titanium sulfide (Ti2S) (#194), at the lattice parameters of Hf2S | DFT (r2SCAN) | average distance from each atom to its closest neighbor: 2.614 Å | average distance from the Ti site to its 3 nearest neighbors: 2.614 Å
Al2Pt2CoCrTi2 (#47), +0.75% [100] uniaxial strain | DFT (r2SCAN) (remark: doubtful) | DOS near EF (about ±0.2 eV): 0.329 states/eV per atom | spin polarization near the Fermi level: 93.49 % | maximum site-projected spin moment: 1.507 μB
MoPd5Te (P4/mmm), on the lattice of CrPd5Te | DFT (r2SCAN) | DOS near EF (about ±0.4 eV): 1.004 states/eV per atom
LiBSe2 (#122), -1% [001] uniaxial strain | MS0 | hole conductivity effective mass (directional harmonic mean): 0.414 m0 | median ħω of optical transitions: 6.759 eV | strain energy Es: 0.227 meV/atom | uniaxial stress σ (positive in tension): -0.422 GPa
TiCrSiC3 (#156), at the lattice parameters of WTiSiC3 | LAK | maximum site-projected spin moment: 2.373 μB
lithium iridium oxide (Li4IrO4) (#87) | DFT-PBEsol (remark: not the ground state) | calculated Eg: 0.3 eV
W4S2Te3Se3 (Pm) | r2SCAN+rVV10 | bulk elastic modulus: 49 GPa
SbNO (I212121) | hybrid DFT (HSE06) | effective mass of electrons: 0.46 m0
zirconium titanium platinum sulfide (Zr2TiPtS8) (#10) | rev-vdW-DF2 (remark: doubtful: the gap is so narrow that the bands may be inverted) | hole conductivity effective mass (directional harmonic mean): 0.627 m0
hafnium zirconium tin selenide (HfZrSnSe6) (#148), R-3 ordering, 100% unlike pairs | vdW-DF2 (remark: doubtful: it includes the strain energy of another functional's geometry) | energy relative to the R3 ordering: 0.029 meV/atom
C6Al2Cl10N2S4 (#2) | PET-MAD-S 1.6+D3(BJ) (machine-learned potential) | formation energy per atom: -0.7 eV/atom
Sn3S4Se2, sheet, strained +3% along both in-plane axes | DFT (r2SCAN) | CBM depth below vacuum: 5.3 eV
ramsdellite TiO2 (#62), +3% [010] uniaxial strain | hybrid DFT (HSE06) | calculated Eg: 4.0 eV [observed: unstrained TiO2 (phase not stated): band gap 3.2 eV]
Al2GeS (#122) | B1WC | energy at which optical absorption first reaches 10 per micrometre: 2.840 eV | 589 nm reflectivity: 28.68 % | real part of the complex refractive index at 589 nm: 3.306 | optical extinction coefficient at a wavelength of 589 nm: 0.000 | real part of the complex refractive index at 193 nm: 1.718 | optical extinction coefficient at a wavelength of 193 nm: 2.418
B2 CoTi | PBEsol+DMFT | long-time d-shell moment in the paramagnet (maximum over sites): 0.483 μB | largest unscreened (instantaneous) d-shell local moment: 1.626 μB | effective mass enhancement: 1.699
K2NiF4-type VSr2O4, (100) biaxial strain, ε∥ = -1.5%, ε⊥ = 0 | DFT (r2SCAN) | total magnetic moment per atom: 0.1 μB per atom
MoNi7 intermetallic (#225) | DFT-PBEsol | calculated density: 9.598 g/cc | average distance from each atom to its closest neighbor: 2.493 Å | a: 7.052 Å | average distance from the Mo site to its 12 nearest neighbors: 2.493 Å
NbAu intermetallic (#123), (001)-plane biaxial strain: +2% | optB88-vdW | DOS near EF (about ±0.2 eV): 0.802 states/eV per atom | average Fermi velocity: 5.282 10⁵ m/s | strain energy Es: 5.381 meV/atom | direction-averaged in-plane stress σip (positive for tension): 3.004 GPa
barium selenide (Ba2Se3) (#2) | DFT-PBEsol | elastic Debye temperature θD: 140.1 K
B2 InLa | vdW-DF3-opt2 | DOS near EF (about ±0.2 eV): 0.584 states/eV per atom | average Fermi velocity: 3.286 10⁵ m/s
lutetium nickel silicide (LuNi3Si2) (#191) | PBEsol+DMFT | long-time d-shell moment in the paramagnet (maximum over sites): 0.066 μB | largest unscreened (instantaneous) d-shell local moment: 0.998 μB | effective mass enhancement: 1.193
epsilon-TiO | DFT-PBEsol | bulk elastic modulus: 237 GPa
La2Pd2Sn intermetallic (#127) | DFT-PBEsol | bulk elastic modulus: 84 GPa
titanium palladium nickel germanide (Ti2Pd3NiGe3) (#38), (001)-plane biaxial strain: -1.5% | DFT-PBEsol | DOS near EF (about ±0.2 eV): 0.934 states/eV per atom | strain energy Es: 5.634 meV/atom | direction-averaged in-plane stress σip (positive for tension): -3.791 GPa